When one Rh atom on free-standing pristine monolayer InSe is calculated with r2SCAN+rVV10 (remark: not checked against measurements), the permeation barrier across the sheet, referenced to the lowest-energy site is 1.96 eV.

When single Zr atom on free-standing monolayer 1H-TaS$_2$ with a single Ta vacancy is calculated with r2SCAN+rVV10 on rev-vdW-DF2 geometries (remark: not checked against measurements; leaving the opening costs more; noisy, as this method makes the sheet falsely magnetic), the permeation barrier across the sheet, referenced to the lowest-energy site is 3.78 eV.

When single Hf atom on free-standing monolayer 1H-TaS$_2$ with a single Ta vacancy is calculated with RPBE on rev-vdW-DF2 geometries (remark: not checked against measurements; leaving the opening costs more), the permeation barrier across the sheet, referenced to the lowest-energy site is 3.74 eV.

We ran r2SCAN+rVV10 on one iridium atom on free-standing monolayer 1H-WSe$_2$ with oxygen in place of one selenium of the upper face (remark: not checked against measurements; the saddle is unconfirmed) and found that its permeation barrier across the sheet, referenced to the lowest-energy site is 2.04 eV.

When single niobium adatom on suspended monolayer WSe$_2$ (1H polytype) without defects is calculated with HSE06+rVV10 on r2SCAN+rVV10 geometries (remark: not checked against measurements; assumes that the spin changes freely; a lower state that displaces an atom of the sheet isn't counted), the permeation barrier across the sheet, referenced to the lowest-energy site is 1.74 eV.

We ran r2SCAN+rVV10 on one Mn atom on free-standing monolayer 1H-MoTe2 with two Te vacancies, one in each face and as close as they can be (remark: not checked against measurements; assumes that the spin changes freely; leaving the opening costs more) and found that its permeation barrier across the sheet, referenced to the lowest-energy site is 1.01 eV.

We ran r2SCAN+rVV10 on lone zinc atom on a free-standing one-layer 1H-WSe$_2$ membrane with one missing Se atom in the top face (remark: not checked against measurements) and found that its permeation barrier across the sheet, referenced to the lowest-energy site is 4.09 eV.

We ran RPBE on r2SCAN+rVV10 geometries on single Mg atom on suspended single-layer 1T-SnS$_2$ with one V_S in the top face (remark: not checked against measurements; a lower state that displaces an atom of the sheet isn't counted) and found that its permeation barrier across the sheet, referenced to the lowest-energy site is 2.21 eV.

When single Bi atom on free-standing monolayer 1H-WS$_2$ with a single W vacancy is calculated with r2SCAN+rVV10 (remark: not checked against measurements; leaving the opening costs more), the permeation barrier across the sheet, referenced to the lowest-energy site is 2.14 eV.

When single Ir adatom on a free-standing pristine 1T-PtSe$_2$ monolayer is calculated with RPBE on r2SCAN+rVV10 geometries (remark: not checked against measurements; may not be converged; a lower state that displaces an atom of the sheet isn't counted), the permeation barrier across the sheet, referenced to the lowest-energy site is 1.60 eV.

When one Cu atom on a defect-free, freestanding hexagonal SiO$_2$ bilayer is calculated with RPBE on r2SCAN+rVV10 geometries (remark: not checked against measurements), the permeation barrier across the sheet, referenced to the lowest-energy site is 0.24 eV.

When one Zr atom on free-standing pristine monolayer 1T-PtSe2 is calculated with rev-vdW-DF2 on r2SCAN+rVV10 geometries (remark: not checked against measurements), the permeation barrier across the sheet, referenced to the lowest-energy site is 3.39 eV.

We ran RPBE on r2SCAN+rVV10 geometries on single W atom on freestanding pristine monolayer GaSe (remark: not checked against measurements; the top is a crossing of two electronic states) and found that its permeation barrier across the sheet, referenced to the lowest-energy site is 3.48 eV.

When free-standing defect-free H-phase WSe$_2$ monolayer with one Mo adatom, at 6% biaxial tensile strain is calculated with r2SCAN+rVV10 (remark: not checked against measurements; may not be converged), the permeation barrier across the sheet, referenced to the lowest-energy site is 3.23 eV.

We ran rev-vdW-DF2 on r2SCAN+rVV10 geometries on single Zn atom on S-deficient freestanding monolayer 1T-PtS$_2$, with a closest pair of S atoms removed from the top and bottom surfaces (remark: not checked against measurements; the empty opening is metastable) and found that its permeation barrier across the sheet, referenced to the lowest-energy site is 1.27 eV.

We ran RPBE on r2SCAN+rVV10 geometries on single Ta adatom on a free-standing pristine 1T-TiS$_2$ monolayer (remark: not checked against measurements; a lower state that displaces an atom of the sheet isn't counted) and found that its permeation barrier across the sheet, referenced to the lowest-energy site is 1.72 eV.

When single Y adatom on a free-standing pristine 1T-PtS$_2$ monolayer is calculated with r2SCAN+rVV10 (remark: not checked against measurements), the permeation barrier across the sheet, referenced to the lowest-energy site is 2.98 eV.

When single Co adatom on a free-standing pristine 1T-PtS$_2$ monolayer is calculated with RPBE on r2SCAN+rVV10 geometries (remark: not checked against measurements), the permeation barrier across the sheet, referenced to the lowest-energy site is 2.51 eV.

We ran r2SCAN+rVV10 on single Cr atom on bicrystalline freestanding monolayer h-BN, 21.8° tilt boundary, 5-7 ring structure with N-N bonds (remark: not checked against measurements) and found that its permeation barrier across the sheet, referenced to the lowest-energy site is 2.55 eV.

When one Pd atom on free-standing pristine monolayer GaS is calculated with HSE06+rVV10 on r2SCAN+rVV10 geometries (remark: not checked against measurements), the permeation barrier across the sheet, referenced to the lowest-energy site is 1.55 eV.

When one Au atom on free-standing monolayer 1H-TaS2 with one Ta vacancy is calculated with RPBE on rev-vdW-DF2 geometries (remark: not checked against measurements; leaving the opening costs more), the permeation barrier across the sheet, referenced to the lowest-energy site is 1.44 eV.

When one ruthenium atom on free-standing monolayer 1H-WSe$_2$ with oxygen in place of one selenium of the upper face is calculated with rev-vdW-DF2 on r2SCAN+rVV10 geometries (remark: not checked against measurements; assumes that the spin changes freely; a lower state that displaces an atom of the sheet isn't counted), the permeation barrier across the sheet, referenced to the lowest-energy site is 1.85 eV.

We ran RPBE on r2SCAN+rVV10 geometries on V adatom on a free-standing 1T-SnS$_2$ monolayer containing a single top-layer S vacancy (remark: not checked against measurements; assumes that the spin changes freely) and found that its permeation barrier across the sheet, referenced to the lowest-energy site is 2.78 eV.

We ran r2SCAN+rVV10 on single Y atom on free-standing monolayer 1H-MoSe$_2$ with a single Mo vacancy (remark: not checked against measurements; leaving the opening costs more) and found that its permeation barrier across the sheet, referenced to the lowest-energy site is 4.06 eV.

We ran r2SCAN+rVV10 on single Cu atom on S-deficient freestanding monolayer 1T-TiS$_2$, with a closest pair of S atoms removed from the top and bottom surfaces (remark: not checked against measurements; the empty opening is metastable; assumes that the spin changes freely) and found that its permeation barrier across the sheet, referenced to the lowest-energy site is 1.06 eV.

When a lone Ir atom on free-standing graphene with a divacancy edge-decorated by one H per rim atom (4 rim atoms) is calculated with HSE06+rVV10 on r2SCAN+rVV10 geometries (remark: not checked against measurements; leaving the opening costs more; a lower state that displaces an atom of the sheet isn't counted), the permeation barrier across the sheet, referenced to the lowest-energy site is 1.74 eV.

When single Ta adatom on a free-standing pristine 1T-SnS$_2$ monolayer is calculated with r2SCAN+rVV10 (remark: not checked against measurements; may not be converged; a lower state that displaces an atom of the sheet isn't counted), the permeation barrier across the sheet, referenced to the lowest-energy site is 3.88 eV.

When one Mo atom on free-standing monolayer 1T-PtSe2 with one Pt vacancy is calculated with HSE06+rVV10 on r2SCAN+rVV10 geometries (remark: not checked against measurements; a much deeper state that heals the lattice may be missing; leaving the opening costs more; a lower state that displaces an atom of the sheet isn't counted), the permeation barrier across the sheet, referenced to the lowest-energy site is 3.41 eV.

We ran HSE06+rVV10 on r2SCAN+rVV10 geometries on one In atom on a suspended graphene membrane with two adjacent carbon atoms missing (remark: not checked against measurements; leaving the opening costs more) and found that its permeation barrier across the sheet, referenced to the lowest-energy site is 1.27 eV.

When single tantalum adatom on suspended monolayer MoTe$_2$ (1H polytype) without defects is calculated with HSE06+rVV10 on r2SCAN+rVV10 geometries (remark: not checked against measurements; the top is a crossing of two electronic states; assumes that the spin changes freely), the permeation barrier across the sheet, referenced to the lowest-energy site is 4.98 eV.

We ran r2SCAN+rVV10 on one Zr atom on a defect-free, freestanding hexagonal SiO$_2$ bilayer (remark: not checked against measurements; assumes that the spin changes freely) and found that its permeation barrier across the sheet, referenced to the lowest-energy site is 2.32 eV.

When single Ta atom on suspended single-layer 1T-PtSe$_2$ with one V_Se in the top face is calculated with rev-vdW-DF2 on r2SCAN+rVV10 geometries (remark: not checked against measurements; may not be converged; assumes that the spin changes freely; a lower state that displaces an atom of the sheet isn't counted; a site away from the opening is lower), the permeation barrier across the sheet, referenced to the lowest-energy site is 3.37 eV.